{"formula": "VN2F4", "sg": "P-1, #2", "xc": "HSE06+D3(BJ)", "minimum optical phonon frequency ω_min at the Γ point (imaginary modes negative) [cm-1]": 27.01}
{"formula": "NaLaSe2", "sg": "R-3m", "xc": "DFT-PBEsol", "minimum optical phonon frequency ω_min at the Γ point (imaginary modes negative) [cm-1]": 109.1, "average lattice thermal conductivity at 300 K [W/m·K]": 2.869, "κ_ph(300 K) perpendicular to the c axis [W/m·K]": 3.671, "c-axis lattice thermal conductivity at 300 K [W/m·K]": 1.265, "κ_l,avg (300 K, no isotope scattering) [W/m·K]": 2.904}
{"formula": "BeCd2Zn5Se8", "sg": "R3m, #160", "xc": "MACE-MPA-0 (machine-learned potential)", "minimum optical phonon frequency ω_min at the Γ point (imaginary modes negative) [cm-1]": 20.26}
{"formula": "Ag4H3F", "sg": "I4/mmm, #139", "xc": "DFT-PBEsol", "minimum optical phonon frequency ω_min at the Γ point (imaginary modes negative) [cm-1]": -432.6}
{"formula": "RbCdIrH6", "sg": "F-43m, #216", "xc": "DFT (r2SCAN)", "minimum optical phonon frequency ω_min at the Γ point (imaginary modes negative) [cm-1]": -45.44}
{"formula": "RaZrO3", "sg": "Pm-3m, #221", "xc": "r2SCAN+D3(BJ)-ATM", "minimum optical phonon frequency ω_min at the Γ point (imaginary modes negative) [cm-1]": 122.4, "⟨ε_∞⟩": 4.558, "direction-averaged n(0)": 2.135, "linear birefringence (e-ray index minus o-ray index)": 0.000}
{"formula": "CaYC4", "sg": "Cmmm", "xc": "DFT (r2SCAN)", "minimum optical phonon frequency ω_min at the Γ point (imaginary modes negative) [cm-1]": 100.3}
{"formula": "Lu3AuO6", "sg": "P-1", "case": "on the lattice of Lu3CuO6", "xc": "DFT-PBEsol", "minimum optical phonon frequency ω_min at the Γ point (imaginary modes negative) [cm-1]": 73.08}
{"formula": "Cd3SnS4", "sg": "P4/mmm, #123", "xc": "HISS", "minimum optical phonon frequency ω_min at the Γ point (imaginary modes negative) [cm-1]": 37.87}
{"formula": "Nb4Ag3", "sg": "P6/mmm", "xc": "DFT-PBEsol", "minimum optical phonon frequency ω_min at the Γ point (imaginary modes negative) [cm-1]": 85.61}
{"formula": "VMoNbS6", "sg": "Cm, #8", "case": "+2% biaxial strain in (001), no Poisson relaxation", "xc": "r2SCAN+D3(BJ)", "minimum optical phonon frequency ω_min at the Γ point (imaginary modes negative) [cm-1]": 117.7}
{"formula": "MgY2GeN4", "sg": "I-42m, #121", "xc": "DFT-PBEsol", "minimum optical phonon frequency ω_min at the Γ point (imaginary modes negative) [cm-1]": 163.3, "⟨ε_∞⟩": 6.346, "direction-averaged n(0)": 2.519, "linear birefringence (e-ray index minus o-ray index)": 0.049}
{"formula": "CdY2Ag", "sg": "P4/mmm", "case": "-2.4% biaxial strain in the (001) plane", "xc": "hybrid DFT (HSE06)", "minimum optical phonon frequency ω_min at the Γ point (imaginary modes negative) [cm-1]": 80.11}
{"formula": "zirconium dialuminide", "sg": "P6/mmm, #191", "xc": "AM05", "minimum optical phonon frequency ω_min at the Γ point (imaginary modes negative) [cm-1]": 142.4}
{"formula": "GaAl2B2N5", "sg": "Imm2, #44", "case": "at 8 GPa", "xc": "DFT-PBEsol", "minimum optical phonon frequency ω_min at the Γ point (imaginary modes negative) [cm-1]": 180.4, "average lattice thermal conductivity at 300 K [W/m·K]": 74.03, "κ_l,avg (300 K, no isotope scattering) [W/m·K]": 77.75}
{"formula": "TiOs2Pb", "sg": "Fm-3m", "xc": "DFT (r2SCAN)", "minimum optical phonon frequency ω_min at the Γ point (imaginary modes negative) [cm-1]": 159.2}
{"formula": "Cd3ZnSe3Te", "sg": "Pm, #6", "xc": "DFT-PBEsol", "minimum optical phonon frequency ω_min at the Γ point (imaginary modes negative) [cm-1]": 33.47}
{"formula": "Co8Al3C", "sg": "P422", "case": "on the lattice of W8Al3C", "xc": "DFT-PBEsol", "minimum optical phonon frequency ω_min at the Γ point (imaginary modes negative) [cm-1]": -331.6}
{"formula": "CdCN2", "sg": "R-3m", "case": "+1% biaxial strain in the (0001) plane", "xc": "DFT-PBEsol", "minimum optical phonon frequency ω_min at the Γ point (imaginary modes negative) [cm-1]": 183.9, "⟨ε_∞⟩": 4.604, "direction-averaged n(0)": 2.146, "linear birefringence (e-ray index minus o-ray index)": 0.730}
{"formula": "Li2BeSiTe4", "sg": "I-4, #82", "xc": "DFT (r2SCAN)", "minimum optical phonon frequency ω_min at the Γ point (imaginary modes negative) [cm-1]": 55.30, "⟨ε_∞⟩": 6.305, "direction-averaged n(0)": 2.511, "linear birefringence (e-ray index minus o-ray index)": 0.081}
{"formula": "HfZrN2O", "sg": "I4mm, #107", "case": "at 3 GPa", "xc": "DFT (r2SCAN)", "minimum optical phonon frequency ω_min at the Γ point (imaginary modes negative) [cm-1]": 161.0, "average lattice thermal conductivity at 300 K [W/m·K]": 19.42, "κ_l,avg (300 K, no isotope scattering) [W/m·K]": 19.52}
{"formula": "Hg4Se3Te", "sg": "R3m, #160", "xc": "DFT-PBEsol", "minimum optical phonon frequency ω_min at the Γ point (imaginary modes negative) [cm-1]": 17.23}
{"formula": "V5Zn", "sg": "Cmmm, #65", "case": "lattice parameters set to V5Au values", "xc": "DFT-PBEsol", "minimum optical phonon frequency ω_min at the Γ point (imaginary modes negative) [cm-1]": 119.4}
{"formula": "LiCu3TiTe4", "sg": "P-43m", "case": "+3% biaxial strain in the (111) plane", "xc": "PET-MAD-S 1.6 (machine-learned potential)", "minimum optical phonon frequency ω_min at the Γ point (imaginary modes negative) [cm-1]": 55.93}
{"formula": "Nb3In", "sg": "Pm-3n", "case": "at 6 GPa", "xc": "MACE-MPA-0 (machine-learned potential)", "minimum optical phonon frequency ω_min at the Γ point (imaginary modes negative) [cm-1]": 74.02}
{"formula": "Sr2InBiO6", "sg": "C2/m", "xc": "MACE-MPA-0 (machine-learned potential)", "minimum optical phonon frequency ω_min at the Γ point (imaginary modes negative) [cm-1]": 60.19}
{"formula": "Mn3Pb", "sg": "Pm-3m, #221", "xc": "hybrid DFT (HSE06)", "remark": "not the ground state", "minimum optical phonon frequency ω_min at the Γ point (imaginary modes negative) [cm-1]": 111.9}
{"formula": "CrIr3", "sg": "Pm-3m, #221", "xc": "PET-OMat-S (machine-learned potential)", "minimum optical phonon frequency ω_min at the Γ point (imaginary modes negative) [cm-1]": 112.8}
{"formula": "Nb2Pt", "sg": "I4/mcm, #140", "xc": "DFT-PBEsol", "minimum optical phonon frequency ω_min at the Γ point (imaginary modes negative) [cm-1]": 89.87}
{"formula": "NiAs-type niobium monosulfide", "xc": "vdW-DF3-opt1", "minimum optical phonon frequency ω_min at the Γ point (imaginary modes negative) [cm-1]": 151.0}
{"formula": "rock-salt lead(II) selenide", "case": "sheared by +1.8% between the [001] and [110] axes", "xc": "DFT-PBEsol", "minimum optical phonon frequency ω_min at the Γ point (imaginary modes negative) [cm-1]": 50.66}
{"formula": "MgSbSe2Br", "sg": "C2/m, #12", "xc": "DFT (r2SCAN)", "minimum optical phonon frequency ω_min at the Γ point (imaginary modes negative) [cm-1]": 43.61}